DFT results

amorphous InGaZnO4 with a low mass density of 5.53 g cm⁻³, O atom (bonded to 1 Ga and 2 Zn; 2.29 Å from the defect) at interstitial H (charge +1; as a hydroxyl; nearest metals Zn at 2.3 Å, Ga at 2.4 Å, Zn at 2.8 Å, Zn at 2.9 Å and Zn at 3.1 Å)
functional: LAK on r²SCAN geometries
remark: such values missed their lab check; a learned potential made the glass
quadrupole coupling C_Q of ¹⁷O: -3.65 MHz